NaSb (space group P2<sub>1</sub>/c); r2SCAN + SOC (remark: The undoped crystal's own electrons and holes change the coefficient by 10 μV/K or more up to 10¹⁸ per cm³ at 600 K and up to 10¹⁹ at 900 K, and the second set's often at heavier doping and lower temperature too. Those values, of which some even have their sign reversed, hang on the gap, and on giving electrons and holes the same relaxation time. r2SCAN usually makes a gap too narrow. HSE06 gives these bands a gap of 0.89 eV); number density of carriers of each sign without doping at 600 K 1.1e+17 per cm³; number density of carriers of each sign without doping at 900 K 2.6e+18 per cm³
Sn<sub>2</sub>Al<sub>2</sub>Sr<sub>3</sub> (space group Immm); r2SCAN + SOC (remark: The undoped crystal's own electrons and holes change the coefficient by 10 μV/K or more up to 10²¹ per cm³ at 300 K, up to 10²¹ at 600 K and up to 10²¹ at 900 K, and the second set's often at heavier doping and lower temperature too. Those values, of which some even have their sign reversed, hang on the overlap, and on giving electrons and holes the same relaxation time. r2SCAN can close a real gap. HSE06 gives these bands no gap); number density of carriers of each sign without doping at 300 K 1.8e+21 per cm³; number density of carriers of each sign without doping at 600 K 1.8e+21 per cm³; number density of carriers of each sign without doping at 900 K 1.9e+21 per cm³
Bi<sub>2</sub>Se<sub>2</sub>S (space group Immm); HSE06 + SOC; number density of carriers of each sign without doping at 300 K 2.9e+17 per cm³; number density of carriers of each sign without doping at 600 K 4.1e+18 per cm³; number density of carriers of each sign without doping at 900 K 1.7e+19 per cm³
RhSi<sub>3</sub>P<sub>3</sub> (space group P2<sub>1</sub>); r2SCAN + SOC; number density of carriers of each sign without doping at 900 K 5.1e+16 per cm³
type-II clathrate Ge; r2SCAN + SOC (remark: The undoped crystal's own electrons and holes change the coefficient by 10 μV/K or more up to 10¹⁸ per cm³ at 900 K, and the second set's often at heavier doping and lower temperature too. Those values hang on the gap, and on giving electrons and holes the same relaxation time. r2SCAN usually makes a gap too narrow. In the DFT code and without spin-orbit coupling, HSE06 gives these bands a gap of 1.43 eV); number density of carriers of each sign without doping at 600 K 2.9e+15 per cm³; number density of carriers of each sign without doping at 900 K 1.9e+17 per cm³
YAgSi (space group P-62m); HSE06 + SOC; number density of carriers of each sign without doping at 300 K 1.8e+20 per cm³; number density of carriers of each sign without doping at 600 K 2.3e+20 per cm³; number density of carriers of each sign without doping at 900 K 3.1e+20 per cm³
orthorhombic Zn<sub>2</sub>BaAs<sub>2</sub>; HSE06 + SOC; number density of carriers of each sign without doping at 600 K 2.1e+16 per cm³; number density of carriers of each sign without doping at 900 K 4.6e+17 per cm³
Ca<sub>3</sub>Te<sub>2</sub>S (space group P-3m1); r2SCAN + SOC; number density of carriers of each sign without doping at 900 K 5.5e+15 per cm³
CuGaTe2 (space group R3m); HSE06 + SOC; number density of carriers of each sign without doping at 300 K 2.2e+19 per cm³; number density of carriers of each sign without doping at 600 K 5.3e+19 per cm³; number density of carriers of each sign without doping at 900 K 9.5e+19 per cm³
AgCuAl2Se4 (space group I-42m); r2SCAN + SOC (remark: The undoped crystal's own electrons and holes change the coefficient by 10 μV/K or more up to 10¹⁸ per cm³ at 900 K, and the second set's often at heavier doping and lower temperature too. Those values hang on the gap, and on giving electrons and holes the same relaxation time. r2SCAN usually makes a gap too narrow. HSE06 gives these bands a gap of 1.68 eV); number density of carriers of each sign without doping at 600 K 9.6e+14 per cm³; number density of carriers of each sign without doping at 900 K 6.8e+16 per cm³
InF2 (space group C2/c); r2SCAN + SOC; number density of carriers of each sign without doping at 900 K 1.9e+16 per cm³
NiK<sub>2</sub>As<sub>2</sub> (space group Cmcm); r2SCAN + SOC (remark: The undoped crystal's own electrons and holes change the coefficient by 10 μV/K or more up to 10¹⁸ per cm³ at 300 K, up to 10²⁰ at 600 K and up to 10²⁰ at 900 K, and the second set's often at heavier doping and lower temperature too. Those values, of which some even have their sign reversed, hang on the gap, and on giving electrons and holes the same relaxation time. r2SCAN usually makes a gap too narrow. HSE06 gives these bands a gap of 1.41 eV); number density of carriers of each sign without doping at 300 K 1.6e+17 per cm³; number density of carriers of each sign without doping at 600 K 1.2e+19 per cm³; number density of carriers of each sign without doping at 900 K 6.4e+19 per cm³
Ge2TeSe (space group R3m); r2SCAN + SOC (remark: The undoped crystal's own electrons and holes change the coefficient by 10 μV/K or more up to 10¹⁸ per cm³ at 300 K, up to 10¹⁹ at 600 K and up to 10²⁰ at 900 K, and the second set's often at heavier doping and lower temperature too. Those values, of which some even have their sign reversed, hang on the gap, and on giving electrons and holes the same relaxation time. r2SCAN usually makes a gap too narrow. HSE06 gives these bands a gap of 0.30 eV); number density of carriers of each sign without doping at 300 K 8.4e+17 per cm³; number density of carriers of each sign without doping at 600 K 1e+19 per cm³; number density of carriers of each sign without doping at 900 K 3e+19 per cm³
Mg<sub>2</sub>Ge<sub>2</sub>As<sub>3</sub>P (space group C2); HSE06 + SOC; number density of carriers of each sign without doping at 900 K 7.8e+14 per cm³
rucklidgeite (Bi<sub>2</sub>PbTe<sub>4</sub>); HSE06 + SOC; number density of carriers of each sign without doping at 300 K 7.4e+17 per cm³; number density of carriers of each sign without doping at 600 K 6.9e+18 per cm³; number density of carriers of each sign without doping at 900 K 2.2e+19 per cm³
Bi<sub>4</sub>O<sub>7</sub> (space group P-1); r2SCAN + SOC (remark: The undoped crystal's own electrons and holes change the coefficient by 10 μV/K or more up to 10¹⁸ per cm³ at 900 K, and the second set's often at heavier doping and lower temperature too. Those values hang on the gap, and on giving electrons and holes the same relaxation time. r2SCAN usually makes a gap too narrow. HSE06 gives these bands a gap of 2.14 eV); number density of carriers of each sign without doping at 900 K 5.6e+16 per cm³
wurtzite-stannite CdCu<sub>2</sub>GeS<sub>4</sub>; HSE06 + SOC; number density of carriers of each sign without doping at 900 K 1.2e+15 per cm³
Ge2SeS (space group R3m); HSE06 + SOC; number density of carriers of each sign without doping at 300 K 8.6e+13 per cm³; number density of carriers of each sign without doping at 600 K 1.3e+17 per cm³; number density of carriers of each sign without doping at 900 K 2e+18 per cm³
CuYCaSe<sub>3</sub> (space group Cmcm); HSE06 + SOC; number density of carriers of each sign without doping at 900 K 1.2e+15 per cm³
Cu3SbSe4 (space group I-42m); HSE06 + SOC; number density of carriers of each sign without doping at 300 K 4.8e+19 per cm³; number density of carriers of each sign without doping at 600 K 7.5e+19 per cm³; number density of carriers of each sign without doping at 900 K 1.2e+20 per cm³
Sr2PtO3 (space group Immm); r2SCAN + SOC (remark: The undoped crystal's own electrons and holes change the coefficient by 10 μV/K or more up to 10¹⁹ per cm³ at 600 K and up to 10²⁰ at 900 K, and the second set's often at heavier doping and lower temperature too. Those values, of which some even have their sign reversed, hang on the gap, and on giving electrons and holes the same relaxation time. r2SCAN usually makes a gap too narrow. HSE06 gives these bands a gap of 1.98 eV); number density of carriers of each sign without doping at 600 K 1.2e+18 per cm³; number density of carriers of each sign without doping at 900 K 1.4e+19 per cm³
Au<sub>2</sub>SrP<sub>4</sub> (space group Fddd); r2SCAN + SOC (remark: The undoped crystal's own electrons and holes change the coefficient by 10 μV/K or more up to 10¹⁸ per cm³ at 300 K, up to 10¹⁹ at 600 K and up to 10²⁰ at 900 K, and the second set's often at heavier doping and lower temperature too. Those values hang on the gap, and on giving electrons and holes the same relaxation time. r2SCAN usually makes a gap too narrow. HSE06 gives these bands a gap of 0.45 eV); number density of carriers of each sign without doping at 300 K 4.4e+17 per cm³; number density of carriers of each sign without doping at 600 K 1e+19 per cm³; number density of carriers of each sign without doping at 900 K 3.8e+19 per cm³
PbSr<sub>2</sub> (space group Pnma); HSE06 + SOC; number density of carriers of each sign without doping at 300 K 8.5e+16 per cm³; number density of carriers of each sign without doping at 600 K 1.2e+18 per cm³; number density of carriers of each sign without doping at 900 K 7.6e+18 per cm³
AlGaCu<sub>2</sub>S<sub>4</sub> (space group I-42m); r2SCAN + SOC; number density of carriers of each sign without doping at 900 K 2.3e+16 per cm³
6-MnP<sub>4</sub>; HSE06 + SOC; number density of carriers of each sign without doping at 900 K 1.8e+16 per cm³
CdGeAsP (space group I212121); r2SCAN + SOC (remark: The undoped crystal's own electrons and holes change the coefficient by 10 μV/K or more up to 10¹⁸ per cm³ at 900 K, and the second set's often at heavier doping and lower temperature too. Those values hang on the gap, and on giving electrons and holes the same relaxation time. r2SCAN usually makes a gap too narrow. HSE06 gives these bands a gap of 1.07 eV); number density of carriers of each sign without doping at 600 K 1.1e+16 per cm³; number density of carriers of each sign without doping at 900 K 2.2e+17 per cm³
3R-MoSe<sub>2</sub>; r2SCAN + SOC (remark: The undoped crystal's own electrons and holes change the coefficient by 10 μV/K or more up to 10¹⁸ per cm³ at 900 K, and the second set's often at heavier doping and lower temperature too. Those values hang on the gap, and on giving electrons and holes the same relaxation time. r2SCAN usually makes a gap too narrow. HSE06 gives these bands a gap of 1.37 eV); number density of carriers of each sign without doping at 600 K 8.1e+15 per cm³; number density of carriers of each sign without doping at 900 K 4.3e+17 per cm³
ordered Hf<sub>0.5</sub>Ti<sub>0.5</sub>S<sub>3</sub> (space group Pm); HSE06 + SOC; number density of carriers of each sign without doping at 900 K 2.1e+16 per cm³
stannite SnBeCu<sub>2</sub>S<sub>4</sub>; HSE06 + SOC; number density of carriers of each sign without doping at 600 K 5.2e+14 per cm³; number density of carriers of each sign without doping at 900 K 5.5e+16 per cm³
CuYOSe (space group P4/nmm); r2SCAN + SOC; number density of carriers of each sign without doping at 900 K 1.6e+15 per cm³
Sn<sub>4</sub>GeTe<sub>4</sub>Se (space group R3m); r2SCAN + SOC (remark: The undoped crystal's own electrons and holes change the coefficient by 10 μV/K or more up to 10¹⁸ per cm³ at 300 K, up to 10¹⁹ at 600 K and up to 10²⁰ at 900 K, and the second set's often at heavier doping and lower temperature too. Those values, of which some even have their sign reversed, hang on the gap, and on giving electrons and holes the same relaxation time. r2SCAN usually makes a gap too narrow. HSE06 gives these bands a gap of 0.17 eV); number density of carriers of each sign without doping at 300 K 7.4e+17 per cm³; number density of carriers of each sign without doping at 600 K 6.5e+18 per cm³; number density of carriers of each sign without doping at 900 K 2.2e+19 per cm³
SnCdCu<sub>2</sub>Te<sub>2</sub>Se<sub>2</sub> (space group Fmm2); r2SCAN + SOC (remark: The undoped crystal's own electrons and holes change the coefficient by 10 μV/K or more up to 10¹⁹ per cm³ at 300 K, up to 10²⁰ at 600 K and up to 10²⁰ at 900 K, and the second set's often at heavier doping and lower temperature too. Those values, of which some even have their sign reversed, hang on the overlap, and on giving electrons and holes the same relaxation time. r2SCAN can close a real gap. HSE06 gives these bands a gap of 0.39 eV); number density of carriers of each sign without doping at 300 K 7.9e+18 per cm³; number density of carriers of each sign without doping at 600 K 2.1e+19 per cm³; number density of carriers of each sign without doping at 900 K 4.4e+19 per cm³